Calculated properties

[r²SCAN] ZrPdSi (space group Pnma, no. 62), neutral Pd-on-Zr antisite, periodic cell with 24 atoms: mean outward shift of the defect site's first shell of neighbours = -0.024 Å, largest shift of a host atom = 0.092 Å
[r²SCAN] Sn₂GeSeTe₂ (space group P3m1, no. 156), neutral Se vacancy defect (next to 3 Ge and 3 Sn), periodic cell with 48 atoms: mean outward shift of the defect site's first shell of neighbours = -0.103 Å, largest shift of a host atom = 0.276 Å